monoclinic KNaCdSnS<sub>4</sub> (#5) by hybrid DFT (HSE06) (remark: doubtful: it includes the strain energy of another functional's geometry) -> energy relative to the I-4 ordering with 100% unlike pairs 99.64 meV/atom
tetragonal KGaGeO<sub>4</sub> (#82), I-4 chemical order, 33% hetero-pairs by vdW-DF2 (remark: doubtful: it includes the strain energy of another functional's geometry) -> energy relative to the I-4 ordering with 100% unlike pairs 60.69 meV/atom